According to r²SCAN, Mg on C's site next to a vacancy of C in C [Fd-3m] (in its lowest form at each charge) has a lowest principal value of the elastic dipole (positive if it expands the crystal) (charge -2, Fermi level at the valence band top) of 0.7 eV, a middle principal value of the elastic dipole (positive if it expands the crystal) (charge -2, Fermi level at the valence band top) of 26.8 eV and a highest principal value of the elastic dipole (positive if it expands the crystal) (charge -2, Fermi level at the valence band top) of 26.8 eV.

According to r²SCAN, Sc on Si's site next to Sc on Si's site in 4H-SiC [P63mc] (on the quasi-cubic site of Si and the quasi-cubic site of Si, net spin 1 μB at charge -1 and 0 μB at charge -2) (remark: the pair isn't bound at some charges) has a mass-weighted displacement ΔQ between the charge states (-1/-2) of 0.75 amu^½ Å and a largest displacement of an atom between the charge states (-1/-2) of 0.07 Å.

According to LAK on r2SCAN geometries, Ge (Fd-3m) with V on 3.12% of the Ge sites (1.4×10²¹ cm⁻³) (periodic array of neutral dopants, at the undoped r2SCAN lattice, no spin-orbit coupling, conduction band edge taken at L) (remark: not checked against measurements) has a shift of the valence band edge on doping (aligned at the host's cores) of -0.159 eV, a spectral weight kept by the valence band edge of 75 %, a share of the valence band edge on V of 17 %, a spin splitting of the valence band edge (minority minus majority) of 0.210 eV, a shift of the conduction band edge on doping (aligned at the host's cores) of 0.141 eV and a spectral weight kept by the conduction band edge of 74 %.

At the rev-vdW-DF2 level, MoOBr4(ads) → MoBr4(ads) + O(ads) on Si-terminated Mo5Si3(110) (remark: the barrier may be far too high, as the path may not begin at the reactant's lowest pose) shows a Mo-O distance in the transition state (breaking bond) of 2.91 Å, a magnitude of the transition state's imaginary frequency (rigid slab) of 86 cm-1, a net Bader charge on the adsorbate in the transition state of -2.32 e and a zero-point correction to the forward barrier of -0.02 eV.

At the rev-vdW-DF2 level, the reaction acac* → CH3C(O)CHC(CH2)O* + H* on Al/Cu-terminated η2-CuAl(001) (axes b < c < a) (acac: acetylacetonate) (remark: not checked against measurements) shows a reaction energy (each species adsorbed separately) of -0.42 eV.

At the PW6B95-D3(BJ)//ωB97X-D3(BJ) level, the product complex of the gas-phase ligand exchange SnCl4 + Ga(CH3)3 → Sn(CH3)Cl3 + Ga(CH3)2Cl (singlet) (remark: not checked against measurements) shows an enthalpy at 298 K relative to the separated reactants of -126.0 kJ/mol.

According to PBEsol on HSE06 geometries, a Ge_Ga-Cd_Ga pair in hexagonal GaN (charge +1, spin 1/2, about C1 symmetry, nucleus: Ga with 4 N at 1.92 to 1.97 Å, 1.94 Å from the atom with the most spin) (remark: the isotropic part lacks core polarization) has an isotropic ⁶⁹Ga hyperfine coupling a of -45.3 MHz and an axial ⁶⁹Ga hyperfine coupling b (A∥ = a + 2b) of 1.60 MHz.

According to DD-r2SCAN, Cr on Zn's site in zinc-blende ZnSe [F-43m] (net spin 4 μB at charge 0 and 5 μB at charge -1) (remark: such values missed their lab check) has a vertical emission energy if radiative (electron capture at charge 0) of 0.30 eV, a vertical photoionization energy (electron release from charge -1) of 0.74 eV, a vertical emission energy if radiative (hole capture at charge -1) of 2.07 eV and a vertical photoionization energy (hole release from charge 0) of 2.51 eV.

According to RPBE on r2SCAN geometries, Be_i migration in MoN [Pnma] (a > c > b) (remark: not checked against measurements; the perfect host can distort, which makes this less sure) has a migration barrier (within the (100) plane) of 2.82 eV, a upper bound on the migration barrier (in all three dimensions) of 3.39 eV and a solution energy at the highest saddle (against bulk Be) of 4.78 eV.

According to r2SCAN+rVV10, a single Os adatom on monolayer WSe2 has a distance to the nearest Se atom (at the easiest hop's saddle) of 2.58 Å, a height above the clean surface's outermost atom (at the easiest hop's saddle) of 1.93 Å, a Bader charge (at the easiest hop's saddle) of 0.09 e and a magnitude of its Hirshfeld spin moment (at the easiest hop's saddle) of 3.29 μB.

At the RPBE on r2SCAN geometries level, dissolved Zn in NbSi2 [P6222] (rich limits set by the pure elements or spontaneous vacancies, ignoring other compounds) (remark: not checked against measurements) shows an equilibrium activation energy of diffusion as an interstitial, from its most stable site (Nb-rich) of 3.98 eV and an equilibrium activation energy of diffusion as an interstitial, from its most stable site (Si-rich) of 3.19 eV.

At the r²SCAN level, F-43m BAs with [Ge_As] = 1.1×10²¹ cm⁻³ (3.12% of As sites) (without spin-orbit coupling, periodic arrangement of neutral dopant atoms, undoped bulk r2SCAN cell dimensions) (remark: the same calculation in HSE06 missed its lab check) shows a theoretical change in the band gap (undoped host with as many holes in jellium) of 0.019 eV, an optical effective mass (undoped host with as many holes in jellium) of 0.348 m_e and a unscreened plasma energy (undoped host with as many holes in jellium) of 2.13 eV.

At the HSE level, an O_N-C_N pair in sinoite (Si2N2O) (charge +1, spin 1/2, about C1 symmetry, nucleus: Si with 1 O at 1.61 Å, 2 N at 1.72 to 1.73 Å and 1 C at 1.81 Å, 1.81 Å from the atom with the most spin) (remark: the isotropic part lacks core polarization) shows a principal ²⁹Si hyperfine value (smallest in size) of 30.2 MHz, a principal ²⁹Si hyperfine value (middle in size) of 32.7 MHz and a principal ²⁹Si hyperfine value (largest in size) of 34.2 MHz.

According to r²SCAN, an O atom (bonded to 2 Ga and 1 Zn; 3.61 Å from the defect) at an O vacancy holding two H (charge +2; as one H on metal and a hydroxyl; the missing O was bonded to 2 In and 2 Ga; nearest metals Ga at 1.9 Å, Ga at 2.4 Å, In at 2.5 Å, In at 3.0 Å and In at 3.4 Å) in amorphous In-Ga-Zn oxide (In:Ga:Zn = 2:3:1) (remark: such values missed their lab check; a learned potential made the glass) has a quadrupole coupling C_Q of ¹⁷O of 4.45 MHz and a field-gradient asymmetry η of 0.38.

At the r2SCAN+rVV10 level, the band of the antisymmetric Si-C stretch of CH3 bonded to Si (mixed with the rock of CH3 bonded to Si; motion of the slab's own bonds; one mode per cell) at the reacting site before the step O-H* + HfCl4 → O-HfCl3* + HCl on alpha-cristobalite SiO2(101) with mixed OSiMe3/OH termination (2.4 and 2.4 groups/nm², respectively) (computational cell 1.6 nm² in area) (remark: not checked against measurements; one of several forms of this termination; less sure, as it couples to atoms that were held) shows an infrared intensity (per cell, field normal to the surface) of 3.1 km/mol.

At the r2SCAN+rVV10 on rescaled rev-vdW-DF2 geometries level, a layer of atomic O on the TiN(100) surface (θ_O = 5.6 atoms/nm²) (remark: the same calculation in rev-vdW-DF2 missed its lab check on pure metals; metastable, as a structure with a displaced host atom lies lower) shows a mean adsorption energy per O atom (O taken from gaseous H2O minus H2, negative if exothermic) of -0.24 eV.

At the LAK on r2SCAN geometries level, a Ga atom (neighbours O at 1.83, 1.85 and 1.86 Å; H at 1.57 Å; nearest metal Zn at 3.01 Å; 1.57 Å from the defect) at an O vacancy with one H 3.1 Å away (charge -1; as H on metal; the missing O was bonded to 3 Ga; the metals nearest to the vacant site are Ga at 1.6 Å, Ga at 2.3 Å, Ga at 2.6 Å, Ga at 3.0 Å and Zn at 3.2 Å) in amorphous In-Ga-Zn-O (In:Ga:Zn = 1:4:1) (remark: such values missed their lab check; a learned potential made the glass; it may ionize in a larger cell; metals trap two of the electrons, and in HSE06 such forms are almost never as stable as charge +1; includes a lasting rearrangement of the glass) shows a quadrupole coupling C_Q of ⁷¹Ga of 13.8 MHz and a field-gradient asymmetry η of 0.27.

At the harmonic transition-state theory on r2SCAN+rVV10//rev-vdW-DF2 level, the SiHCl2–Cl bond-breaking step SiHCl3* → SiHCl2* + Cl* on Si-terminated NiSi2(111) with 1.7 PF3 nm⁻² preadsorbed (slab area 1.15 × 10⁻¹⁴ cm² per cell) (remark: the same calculation in rev-vdW-DF2 missed its lab check on clean surfaces' barriers; an adsorbed state may be short-lived; DFT didn't follow the whole path) shows a log10 of the backward rate constant in s⁻¹ (300 °C, per site at unit coverages) of -3.1.

According to rev-vdW-DF2, RuO4 adsorbed on H-precovered Ru(10-15) with 14.8 H atoms per nm² (slab area 1.35 × 10⁻¹⁴ cm² per cell) (remark: the layer rearranges into a higher form than its reference, and a lower one may exist; the layer has a lower arrangement that the search missed) has a shortest bond from adsorbate Ru to surface Ru of 2.49 Å, a shortest bond from adsorbate O to surface Ru of 1.98 Å and a longest Ru-O bond length within the adsorbate of 2.08 Å.

At the r²SCAN level, the oxygen monovacancy in the near-interface region of HfO2/SiO2 on (001) Si0.75Ge0.25 under Si-matched in-plane strain (0.3 Å into the Si0.75Ge0.25 from interface 1, the upper (001) face of Si0.75Ge0.25 against SiO2, total charge 0, reaction: Si-Si + H2 → Si-H + H-Si) (remark: one path at one site in one model; not checked against measurements) shows an energy of the initial state relative to the neutral site alone and H2 in the gas of -0.26 eV, an energy of the transition state relative to the neutral site alone and H2 in the gas of 2.11 eV and an energy of the final state relative to the neutral site alone and H2 in the gas of 0.55 eV.

According to r2SCAN + T-matrix and Boltzmann transport, the point defect Sc_In in bixbyite In2O3 [Ia-3] (In site with C2 symmetry, charge state +2, free-carrier scattering neglected, defect concentration 1 × 10²⁰ cm⁻³) (remark: this method missed its lab check on dopants that give free carriers; the defect's scattering is probably a little low) has a mean phonon-defect scattering rate (0.5 THz) of 0.047 ns⁻¹, a mean phonon-defect scattering rate (1 THz) of 0.70 ns⁻¹, a mean phonon-defect scattering rate (1.5 THz) of 3.4 ns⁻¹, a mean phonon-defect scattering rate (2 THz) of 11 ns⁻¹, a mean phonon-defect scattering rate (3 THz) of 68 ns⁻¹ and a mean phonon-defect scattering rate (4 THz) of 78 ns⁻¹.

According to r2SCAN+rVV10 + harmonic transition-state theory on rescaled rev-vdW-DF2 geometries and vibrations, nitrogen diffusion toward the stepped Rh(211) surface from below (weakest-bound of 7 N adatoms per supercell (9.9 atoms/nm²), from its preferred site 2.15 to 4.3 Å below the surface to its preferred subsurface site in the top 2.15 Å, others still adsorbed) (remark: not checked against measurements; the slab may have a lower magnetic state; metastable, as a structure with another adatom moved lies lower; a whole plane shifted sideways, so it may depend on the slab's size) has a log10 of the rate constant in s⁻¹ (200 °C) of 3.1, a log10 of the rate constant in s⁻¹ (300 °C) of 4.8 and a log10 of the rate constant in s⁻¹ (400 °C) of 6.1.

According to HSE, Si on Hf's site next to Sr on Hf's site in HfZrO4 [Pc] (polar orthorhombic phase, Hf and Zr in alternate (001) planes, charge -1, spin 1/2, about C1 symmetry, nucleus: O with 1 Si at 1.68 Å, 1 Zr at 2.25 Å and 1 Sr at 2.62 Å, 2.07 Å from the atom with the most spin) (remark: this charge is never the stable one) has a net p spin on the atom (in its PAW sphere) of 0.298 electrons.

At the ωB97M-V//ωB97X-D3(BJ) level, the gas-phase ligand-exchange reaction TaH2(CH3)Cl2 + AlH3 → TaH3Cl2 + AlH2(CH3) (remark: not checked against measurements) shows a reaction enthalpy at 298 K of -8.5 kJ/mol, a Gibbs energy of reaction at 100 °C and 1 bar of -18.3 kJ/mol, a Gibbs energy of reaction at 200 °C and 1 bar of -21.1 kJ/mol, a Gibbs energy of reaction at 300 °C and 1 bar of -24.0 kJ/mol and a Gibbs energy of reaction at 400 °C and 1 bar of -26.8 kJ/mol.